Computed values

H-transfer step from adsorbed CH2CCHCCH2 to the Mo(111) surface, CH2CCHCCH2* → CH2CCHCCH* + H* | optB88-vdW//rev-vdW-DF2 (remark: not checked against measurements) | reaction energy at infinite separation of the adsorbed species: -0.21 eV